{"formula": "single Rh adatom at a square-microfacet (A-type) step on the Ag(111) surface", "xc": "transition-state theory on RPBE with r2SCAN+rVV10's prefactor", "remark": "the same calculation in r2SCAN+rVV10 missed its lab check on barriers; the adatom is metastable, as it's lower once it enters or rearranges the surface; the prefactor is assumed, and may be tenfold off", "per-path rate constant for interlayer exchange down the step at 25 °C [s⁻¹]": 5.9e+10}